First-principles data

| Crystal | Case | Functional | Remark | Result |
|---|---|---|---|---|
| HfO$_{2}$:In (6.25 cat%) in the monoclinic P21/c phase with compensating V_O on 1.56% of sites | in-plane lattice fixed to the polar phase's (111) plane at +2% biaxial strain, most stable orientation of this phase, one Hf$_{30}$In$_{2}$O$_{63}$ special quasirandom structure | DFT (PBEsol) | not checked against measurements | mean strain-clamped static permittivity, electronic plus ionic 19.0; ε$_{⊥}$ at constant strain (long axis ≈55°, twofold axis ≈55° to the film normal, normal within the obtuse monoclinic angle) 19.6; one third of the trace of the optical dielectric tensor 5.08; ε$_{min}$^S (static, smallest principal value) 15.9; middle eigenvalue of the static dielectric tensor at fixed strain 20.1; greatest principal value of the static relative permittivity tensor at zero strain change 21.0 |
| polar o-Hf$_{0.5}$Zr$_{0.5}$O$_{2}$ with 18.8% of the cations replaced by Eu and 4.69% of the O sites left vacant as compensation | zero stress, one Hf$_{13}$Zr$_{13}$Eu$_{6}$O$_{61}$ special quasirandom structure (SQS) | r2SCAN meta-GGA | the polar phase is strongly distorted; a more distorted form of the stress-free polar phase is lower | mean strain-clamped static permittivity, electronic plus ionic 25.7; static dielectric constant for E ∥ a (long axis), clamped cell 21.8; static relative permittivity ε$_{r}$ along the b axis at constant strain 25.2; ε$_{cc}$(0) at fixed strain, c being the polar axis 30.2 |
| monoclinic HfO$_{2}$ (P21/c) alloyed with Ti at 6.25% of the metal sites | in-plane lattice fixed to the polar phase's (111) plane at -3% biaxial strain, most stable orientation of this phase, one Hf$_{30}$Ti$_{2}$O$_{64}$ special quasirandom structure | r2SCAN+rVV10 | not checked against measurements; the monoclinic phase is strongly distorted | mean strain-clamped static permittivity, electronic plus ionic 21.2; ε$_{zz}$(0) at fixed strain, z along the film normal, long axis ≈55° and twofold axis ≈55° from z, z within its acute angle 19.5; one third of the trace of the optical dielectric tensor 4.68; ε$_{min}$^S (static, smallest principal value) 14.9; middle eigenvalue of the static dielectric tensor at fixed strain 20.0; greatest principal value of the static relative permittivity tensor at zero strain change 28.7 |
| polar o-Hf$_{0.5}$Zr$_{0.5}$O$_{2}$ with 3.12% of the cations replaced by Ba and 1.56% of the O sites left vacant as compensation | (001) film, in-plane biaxial strain 0%, a single quasi-random Zr$_{16}$Hf$_{15}$BaO$_{63}$ configuration | DFT-LDA | not checked against measurements | mean strain-clamped static permittivity, electronic plus ionic 23.1; out-of-plane static dielectric constant at fixed strain 24.3; one third of the trace of the optical dielectric tensor 5.31; static dielectric constant for E ∥ a (long axis), clamped cell 20.5; static relative permittivity ε$_{r}$ along the b axis at constant strain 24.6; ε$_{cc}$(0) at fixed strain, c being the polar axis 24.3 |
| tetragonal polymorph of ZrO$_{2}$ (P42/nmc) with 6.25% of its cation sites taken by Y and 6.25% by Nb | in-plane lattice fixed to the polar phase's (001) plane at -2% biaxial strain, most stable orientation of this phase, one Zr$_{28}$Y$_{2}$Nb$_{2}$O$_{64}$ special quasirandom structure | r2SCAN+rVV10 | this method missed its lab check | mean strain-clamped static permittivity, electronic plus ionic 39.5; zero-frequency relative permittivity along the film normal at constant strain, with the tetrad axis parallel to the normal 20.6; ε$_{min}$^S (static, smallest principal value) 20.6; middle eigenvalue of the static dielectric tensor at fixed strain 48.1; greatest principal value of the static relative permittivity tensor at zero strain change 49.7 |
| polar o-HfO$_{2}$ with 3.12% of the cations replaced by Mg and 1.56% of the O sites left vacant as compensation | (111) film, in-plane biaxial strain +3%, a single quasi-random Hf$_{31}$MgO$_{63}$ configuration | r2SCAN+rVV10 | not checked against measurements | mean strain-clamped static permittivity, electronic plus ionic 25.6; out-of-plane static dielectric constant at fixed strain 23.6; one third of the trace of the optical dielectric tensor 4.64; static dielectric constant for E ∥ a (long axis), clamped cell 20.2; static relative permittivity ε$_{r}$ along the b axis at constant strain 28.0; ε$_{cc}$(0) at fixed strain, c being the polar axis 28.6 |
| superlattice of alternating rutile TiO$_{2}$ and SnO$_{2}$ layers in the (100) orientation | 1 and 1 cation planes in turn, stress-free, space group Cmm2, the ideal rutile cell's axes, single domain at 0 K and fixed strain | r2SCAN+rVV10 with PBEsol's Born charges and ε∞ | this method missed its lab check; the cell is polar, so this may be a frozen ferroelectric's response; undoped rutile TiO2 comes out much too soft | average static dielectric constant 34.9; total (electronic + ionic) out-of-plane dielectric constant 21.5; static dielectric constant along a 21.5; zero-frequency dielectric constant for E ∥ b 21.5; c-axis static dielectric constant 61.5 |
| Pca2_1 Hf$_{0.5}$Zr$_{0.5}$O$_{2}$:Sc with 6.25% Sc on the cation sublattice and 1.56% compensating plus 3.12% uncompensated V_O on the O sublattice | zero stress, one Hf$_{15}$Zr$_{15}$Sc$_{2}$O$_{61}$ special quasirandom structure (SQS) | DFT-LDA | not checked against measurements | mean strain-clamped static permittivity, electronic plus ionic 23.2; one third of the trace of the optical dielectric tensor 5.81; static dielectric constant for E ∥ a (long axis), clamped cell 20.2; static relative permittivity ε$_{r}$ along the b axis at constant strain 24.5; ε$_{cc}$(0) at fixed strain, c being the polar axis 24.7 |
| Hf$_{0.5}$Zr$_{0.5}$O$_{2}$:Y (6.25 cat%) in the monoclinic P21/c phase with compensating V_O on 1.56% of sites | in-plane lattice fixed to the polar phase's (111) plane at 0% biaxial strain, most stable orientation of this phase, one Hf$_{15}$Zr$_{15}$Y$_{2}$O$_{63}$ special quasirandom structure | DFT (PBEsol) | not checked against measurements; the monoclinic phase is strongly distorted | mean strain-clamped static permittivity, electronic plus ionic 25.4; ε$_{zz}$(0) at fixed strain, z along the film normal, long axis ≈55° and twofold axis ≈55° from z, z within its acute angle 23.8; one third of the trace of the optical dielectric tensor 5.05; ε$_{min}$^S (static, smallest principal value) 18.0; middle eigenvalue of the static dielectric tensor at fixed strain 24.1; greatest principal value of the static relative permittivity tensor at zero strain change 34.0 |
| rock-salt MgO with 4 Be for Mg in 16 formula units | lowest arrangement found, stress-free, space group Pmn21, pseudocubic axes a ≤ b ≤ c, single domain at 0 K and fixed strain | DFT-LDA | the same calculation in r2SCAN+rVV10 missed its lab check; r2SCAN+rVV10 misses the rise in permittivity seen in real (Be,Mg)O films | average static dielectric constant 8.54; static dielectric constant along a 8.50; zero-frequency dielectric constant for E ∥ b 8.50; c-axis static dielectric constant 8.62 |
| rutile TiO$_{2}$ supercell (8 formula units) containing 1 oxygen vacancy and 2 Sc substituting for Ti | single-domain (001) film held at -2% biaxial strain, 0 K, fixed cell, most favorable configuration found, Imm2 (No. 44), ideal rutile coordinate system with a ≤ b | DFT (PBEsol) | the same calculation in r2SCAN+rVV10 missed its lab check; undoped rutile TiO2 comes out much too soft | average static dielectric constant 38.4; static out-of-plane permittivity 44.3; static dielectric constant along a 35.5; zero-frequency dielectric constant for E ∥ b 35.5; c-axis static dielectric constant 44.3 |
| monoclinic (P21/c) HfO2 with Ta on 12.5% of the cation sites and compensating vacancies on 3.12% of the cation sites | stress-free, one quasi-random Hf27Ta4O64 cell | HSE06 hybrid DFT | - | mean strain-clamped static permittivity, electronic plus ionic 17.9; ε$_{min}$^S (static, smallest principal value) 15.0; middle eigenvalue of the static dielectric tensor at fixed strain 18.6; greatest principal value of the static relative permittivity tensor at zero strain change 20.2 |
| vacancy-compensated N-doped tetragonal Hf$_{0.5}$Zr$_{0.5}$O$_{2}$ (P42/nmc), with N on 3.12% of anion sites and vacancies on 1.56% of O sites | in-plane lattice fixed to the polar phase's (001) plane at 0% biaxial strain, most stable orientation of this phase, one Hf$_{16}$Zr$_{16}$O$_{61}$N$_{2}$ special quasirandom structure | DFT-LDA | the same calculation in r2SCAN+rVV10 missed its lab check; linear only in small fields | mean strain-clamped static permittivity, electronic plus ionic 45.6; out-of-plane static permittivity at fixed strain, fourfold axis in plane 61.8; ε$_{min}$^S (static, smallest principal value) 20.5; middle eigenvalue of the static dielectric tensor at fixed strain 50.5; greatest principal value of the static relative permittivity tensor at zero strain change 65.9 |
| monoclinic Hf$_{0.5}$Zr$_{0.5}$O$_{2}$ (P21/c) alloyed with Ti at 6.25% of the metal sites | in-plane lattice fixed to the polar phase's (001) plane at -1% biaxial strain, most stable orientation of this phase, one Hf$_{15}$Zr$_{15}$Ti$_{2}$O$_{64}$ special quasirandom structure | DFT (PBEsol) | not checked against measurements | mean strain-clamped static permittivity, electronic plus ionic 20.0; static permittivity normal to the film at fixed strain, with its long axis along the film's normal and its twofold axis in the film's plane 16.5; one third of the trace of the optical dielectric tensor 5.30; ε$_{min}$^S (static, smallest principal value) 16.1; middle eigenvalue of the static dielectric tensor at fixed strain 21.5; greatest principal value of the static relative permittivity tensor at zero strain change 22.6 |
| Hf$_{0.5}$Zr$_{0.5}$O$_{2}$ (polar orthorhombic, Pca2_1) co-doped with Gd on 12.5% and Ti on 6.25% of cation sites, with charge-compensating vacancies on 3.12% of the O sublattice | zero stress, one Hf$_{13}$Zr$_{13}$Gd$_{4}$Ti$_{2}$O$_{62}$ special quasirandom structure (SQS) | DFT-LDA | the polar phase is strongly distorted | mean strain-clamped static permittivity, electronic plus ionic 24.9; static dielectric constant for E ∥ a (long axis), clamped cell 21.5; static relative permittivity ε$_{r}$ along the b axis at constant strain 25.9; ε$_{cc}$(0) at fixed strain, c being the polar axis 27.3 |
| calcium-doped tetragonal HfO$_{2}$ (space group P42/nmc) with Ca on 3.12% of its cation sites and compensating vacancies on 1.56% of its O sites | in-plane lattice fixed to the polar phase's (111) plane at -3% biaxial strain, most stable orientation of this phase, one Hf$_{31}$CaO$_{63}$ special quasirandom structure | r2SCAN+rVV10 | this method missed its lab check; the tetragonal cell is distorted, and is tetragonal only on average | mean strain-clamped static permittivity, electronic plus ionic 22.9; strain-clamped static relative permittivity normal to the film, c axis at about 55° to the normal 23.3; ε$_{min}$^S (static, smallest principal value) 16.2; middle eigenvalue of the static dielectric tensor at fixed strain 25.2; greatest principal value of the static relative permittivity tensor at zero strain change 27.2 |